According to r²SCAN+rVV10, Ga₅P₃Te₃ (space group Pmm2) (at 300 K) has a 50% thermal conductivity accumulation frequency of 54 cm^-1 and a 90% thermal conductivity accumulation frequency of 111 cm^-1.
At the DFT-HSE06 level, electrons in RbTbS2 (space group R-3m) shows a S (900 K, doping 1e+18 cm⁻³) of -672 μV/K, a S (900 K, doping 1e+19 cm⁻³) of -474 μV/K, a S (900 K, doping 1e+20 cm⁻³) of -280 μV/K and a S (900 K, doping 1e+21 cm⁻³) of -112 μV/K.
At the HSE06 + SOC level, hole transport in Ag₂CdSiTeSe₃ (space group Cm) shows a S (300 K, doping 1e+18 cm⁻³) of 605 μV/K, a S (300 K, doping 1e+19 cm⁻³) of 408 μV/K, a S (300 K, doping 1e+20 cm⁻³) of 218 μV/K and a S (300 K, doping 1e+21 cm⁻³) of 52 μV/K.
At the DFT-r2SCAN level, half-Heusler MgPdSb shows a mean Mg on-site force constant of 67 N/m, a mean Pd on-site force constant of 99 N/m and a mean Sb on-site force constant of 116 N/m.